Formula & Theory & Remark & Electronic dielectric constant & Static dielectric constant \\
\hline
glassy germanium silicon zinc titanium oxide (Ge0.73Si0.11Zn0.1Ti0.06O1.9) & r2SCAN+rVV10 & a learned potential made the glass & 2.84 & 6.98 \\
glassy (Ti0.48Zr0.29Si0.23)O2 & r2SCAN+rVV10 & a learned potential made the glass & 4.16 & 17.4 \\